DFT-r2SCAN run on Ir2MgS6 in Cmmm, No. 65 finished: crystallographic density D_x = 5.918 g/cm^3, mean nearest-neighbor separation = 2.348 angstrom, cell parameter a = 7.735 angstrom, unit-cell edge length b = 7.853 angstrom, c-axis lattice parameter = 11.11 angstrom, average distance from the S site to its 3 nearest neighbors = 2.388 angstrom
r2SCAN+rVV10 run on ReHfSnS6 in P3m1, No. 156 finished: crystallographic density D_x = 5.742 g/cm^3, mean nearest-neighbor separation = 2.514 angstrom, cell parameter a = 3.604 angstrom, c-axis lattice parameter = 17.37 angstrom, average distance from the Re site to its 6 nearest neighbors = 2.454 angstrom
DFT-PBEsol run on Cu6Ni in C2/m, No. 12 finished: crystallographic density D_x = 9.366 g/cm^3, mean nearest-neighbor separation = 2.490 angstrom, cell parameter a = 8.313 angstrom, unit-cell edge length b = 2.508 angstrom, c-axis lattice parameter = 7.519 angstrom, β (conventional cell) = 95.71 degrees
DFT-r2SCAN run on CdCaC2O6 in R-3, No. 148 finished: crystallographic density D_x = 3.786 g/cm^3, mean nearest-neighbor separation = 1.500 angstrom, cell parameter a = 4.993 angstrom, c-axis lattice parameter = 16.61 angstrom, average distance from the Cd site to its 6 nearest neighbors = 2.312 angstrom
DFT-PBEsol run on Mg6S3SeTe2 in Cm, No. 8 finished: crystallographic density D_x = 3.027 g/cm^3, mean nearest-neighbor separation = 2.525 angstrom, cell parameter a = 15.43 angstrom, unit-cell edge length b = 4.234 angstrom, c-axis lattice parameter = 10.02 angstrom, β (conventional cell) = 105.0 degrees
DFT-r2SCAN run on CuRuC5N6O in I4mm, No. 107 finished: crystallographic density D_x = 1.825 g/cm^3, mean nearest-neighbor separation = 1.259 angstrom, cell parameter a = 7.274 angstrom, c-axis lattice parameter = 11.17 angstrom, average first-shell bond length around the Ru site = 1.771 angstrom
DFT-r2SCAN run on TiCu3 in Pm-3m finished: crystallographic density D_x = 7.562 g/cm^3, mean nearest-neighbor separation = 2.646 angstrom, cell parameter a = 3.741 angstrom, average distance from the Cu site to its 12 nearest neighbors = 2.646 angstrom
DFT-r2SCAN run on La3O in R-3c finished: crystallographic density D_x = 6.466 g/cm^3, mean nearest-neighbor separation = 2.594 angstrom, cell parameter a = 6.592 angstrom, c-axis lattice parameter = 17.72 angstrom, average distance from the La site to its 2 nearest neighbors = 2.594 angstrom
r2SCAN+D3(BJ) run on VSeS in Pm, No. 6 finished: crystallographic density D_x = 4.771 g/cm^3, mean nearest-neighbor separation = 2.383 angstrom, cell parameter a = 5.699 angstrom, unit-cell edge length b = 3.268 angstrom, c-axis lattice parameter = 12.28 angstrom, β (conventional cell) = 99.56 degrees
DFT-PBEsol run on Co7Pt3 in Amm2, No. 38 finished: crystallographic density D_x = 13.90 g/cm^3, mean nearest-neighbor separation = 2.503 angstrom, cell parameter a = 3.634 angstrom, unit-cell edge length b = 3.629 angstrom, c-axis lattice parameter = 18.08 angstrom, average distance from the Co site to its 12 nearest neighbors = 2.551 angstrom
DFT-HSE06 run on NbAg3Se2Te2 in Fmm2, No. 42 finished: crystallographic density D_x = 6.308 g/cm^3, mean nearest-neighbor separation = 2.586 angstrom, cell parameter a = 10.29 angstrom, unit-cell edge length b = 12.79 angstrom, c-axis lattice parameter = 6.639 angstrom, average distance from the Ag site to its 6 nearest neighbors = 3.063 angstrom
r2SCAN+D3(BJ) run on PdPt3Te8 in R-3m, No. 166 finished: crystallographic density D_x = 8.882 g/cm^3, mean nearest-neighbor separation = 2.684 angstrom, cell parameter a = 7.927 angstrom, c-axis lattice parameter = 17.65 angstrom, average distance from the Te site to its 3 nearest neighbors = 2.687 angstrom
DFT-r2SCAN run on NbTaC2 in Pm, No. 6 finished: crystallographic density D_x = 11.04 g/cm^3, mean nearest-neighbor separation = 2.224 angstrom, cell parameter a = 5.486 angstrom, unit-cell edge length b = 3.161 angstrom, c-axis lattice parameter = 7.750 angstrom, β (conventional cell) = 90.01 degrees
DFT-r2SCAN run on AgCrRh2 in P4/mmm (remark: doubtful: a missing or small moment may come from starting with too little spin, or none) finished: crystallographic density D_x = 10.81 g/cm^3, cell parameter a = 2.707 angstrom, c-axis lattice parameter = 7.663 angstrom
DFT-PBEsol run on FrMnP in P4/nmm finished: crystallographic density D_x = 5.361 g/cm^3, mean nearest-neighbor separation = 2.721 angstrom, cell parameter a = 3.939 angstrom, c-axis lattice parameter = 12.34 angstrom, average distance from the P site to its 4 nearest neighbors = 2.325 angstrom
DFT-PBEsol run on AgTiBi2Te4 in P2/m, at 2 GPa finished: crystallographic density D_x = 8.655 g/cm^3, mean nearest-neighbor separation = 2.863 angstrom, average distance from the Ti site to its 6 nearest neighbors = 2.748 angstrom